First-principles data

With DFT-PBEsol, we obtain for Au4PdY in Cmcm, No. 63 a lowest zone-center optical phonon frequency (negative if imaginary) of 23.59 cm-1.

Calculations on Mn3W4 in R-3m, No. 166 with DFT-PBEsol yield a lowest zone-center optical phonon frequency (negative if imaginary) of 118.1 cm-1.